formula, space group, theory, computed band-gap energy [eV]
Sn2SeS, P21/m, an optimally tuned hybrid with spin-orbit coupling, 0.93